We ran B2GP-PLYP-D3(BJ)//ωB97X-D3(BJ) on the gas-phase ion-pair formation e⁻ + SiH2(CO) → SiH2⁻ + CO⁺ + e⁻ (remark: not checked against measurements) and found that its thermodynamic threshold (T = 0 K) is 14.04 eV.
We ran a mean-field microkinetic model on optB88-vdW//rev-vdW-DF2 (worse than guessing on published processes) on the three-step RuH2(PF3)4/Al(N(CH3)2)3/H2 thermal ALD process for RuAl on Al-terminated RuAl(100) (doses: 10 Pa for 2 s then 100 Pa for 10 s then 100 Pa for 10 s, with 5 s purges) (remark: this model missed its lab check; growth from the precursor alone may be false; no growth of RuAl, with solid C favoured; that may be false, as this functional puts deposition too far uphill; the co-reactant alone keeps depositing its own metal; not yet steady) and found that its net Al GPC at 300 °C is 0.038 atoms/nm², its net Ru GPC at 300 °C is 0.019 atoms/nm², its net Al GPC at 400 °C is 0.085 atoms/nm² and its net Ru GPC at 400 °C is 0.026 atoms/nm².
We ran ωB97X-D3(BJ) on gaseous GaOF⁺ (doublet, cation of: fluorooxogallium) and found that its interatomic distance d(Ga-O) is 1.749 Å, its interatomic distance d(Ga-F) is 1.667 Å and its θ_F-Ga-O is 180 deg.
We ran r²SCAN on a gallium vacancy paired with interstitial fluorine in alpha-GaN (in the q = -2 charge state) (remark: such values missed their lab check, which had only other elements) and found that its initial-state Ga 2p core-level shift (CLS) in binding energy vs. pristine bulk, mean over 2 atoms 2.6 Å from the defect centre is -0.42 eV, its initial-state chemical shift of the gallium 2p binding energy for one atom 2.7 Å from the centre of the defect, referenced to the perfect lattice is -0.40 eV, its initial-state chemical shift of the gallium 2p binding energy for one atom 2.9 Å from the centre of the defect, referenced to the perfect lattice is -0.99 eV, its initial-state chemical shift of the gallium 2p binding energy for one atom 3.2 Å from the centre of the defect, referenced to the perfect lattice is -1.09 eV, its initial-state Ga 2p core-level shift (CLS) in binding energy vs. pristine bulk, mean over 3 atoms 3.3 Å from the defect centre is -1.09 eV and its initial-state Ga 2p core-level shift (CLS) in binding energy vs. pristine bulk, mean over 2 atoms 3.6 Å from the defect centre is -1.12 eV.
When a Zn atom (neighbours O at 1.85, 1.92, 2.02 and 2.19 Å; nearest metal Zn at 2.76 Å; 2.3 Å from the defect) at an O vacancy (charge +2; the missing O was bonded to 2 In and 2 Zn; nearest metals In at 2.0 Å, Zn at 2.2 Å, Zn at 2.3 Å, Ga at 3.4 Å and Ga at 3.8 Å) in low-density a-InGaZnO4 (ρ = 5.24 g/cm³) is calculated with r²SCAN (remark: not checked against measurements; a learned potential made the glass; includes a lasting rearrangement of the glass; without the cell's charged background, about 0.2 eV higher per unit of positive charge; with the core hole its sign may differ), the Zn 1s XPS binding energy shift (initial-state approximation) referenced to the mean of all Zn sites in the defect-free film is 0.91 eV and the initial-state contribution to the Zn 1s binding energy shift, referenced to the same atom with no defect present is 0.76 eV.
We ran r2SCAN+rVV10 on rescaled rev-vdW-DF2 geometries on Ge substituting for one Mo atom at a depth of 4.4 Å in Mo(110) (remark: the same calculation in rev-vdW-DF2 missed its lab check on pure metals) and found that its substitutional energy of Ge at the Mo site (μ_Ge and μ_Mo from the pure solids) is 0.00 eV.
We ran HSE06-D3(BJ) on r2SCAN+rVV10 geometries on the 2D heterojunction of monolayer MoS2 and polar α-In2Se3-structured monolayer Al2Se3 (2×2 on √3×√3 cells, rotated by 30°, the polar layer strained to fit, as the polar layer's dipole switches from away from MoS2 to toward it) (remark: not checked against measurements) and found that its energy change per unit area is 0.53 meV/Å^2 and its change in the vacuum-to-vacuum electrostatic potential difference, Δ(φ_above − φ_below) is 4.013 V.
When gaseous PMe(OtBu) (name: (tert-butoxo)(methyl)phosphorus) is calculated with ωB97M-V//ωB97X-D3(BJ) (remark: not checked against measurements), the adiabatic ionization energy is 6.66 eV.
We ran a collision-limit estimate on CCSD(T)//PBE0-D3(BJ) on the gas-phase reaction FeCpI(CO)2 → FeCpI(CO) + CO (remark: not checked against measurements; a ground state's spin is unsure; a large T1 diagnostic) and found that its upper-bound log10 k(p→∞) at 200 °C, with k in s⁻¹ is 2.4, its upper-bound log10 k(p→∞) at 300 °C, with k in s⁻¹ is 5.3 and its upper-bound log10 k(p→∞) at 400 °C, with k in s⁻¹ is 7.3.
When the band of the bend of SiH bonded to three Si (2 modes per cell) at the reacting site after the step SiH4(g) → SiH3* + H* (at neighbouring atoms of two dimers in one row (bare Si and bare Ge)) on clean 2×1-reconstructed Si(001) surface (2.4 nm² supercell) is calculated with rev-vdW-DF2 (remark: the product may have lower forms), the harmonic band position averaged over modes with intensities as weights is 597 cm-1.
When an isolated pair of neutral He and Li atoms (lowest electronic state found, classical scattering by the repulsive part of the potential, by centre-of-mass energy) is calculated with scalar-relativistic LDA (remark: not checked against measurements), the transport cross section at 100 eV is 0.456 Å², the transport cross section at 300 eV is 0.137 Å² and the transport cross section at 1000 eV is 0.0290 Å².
When the etch step (*Ge)3GeH + H2O(g) → (*Ge)3Ge(OH) + H2(g) (H2O replacing H) on Ge(111), with one H on each top Ge atom (1.25 nm² cell) is calculated with transition-state theory on RPBE//r2SCAN+rVV10 (remark: r2SCAN+rVV10 missed its lab check on barriers), the log10 of the rate of passage through the TS in s⁻¹ per free site from the gas-phase reactant at 1 Torr and 25 °C is -27.6, the log10 of the rate of passage through the TS in s⁻¹ per free site from the gas-phase reactant at 1 Torr and 250 °C is -14.6 and the log10 of the rate of passage through the TS in s⁻¹ per free site from the gas-phase reactant at 1 Torr and 600 °C is -7.5.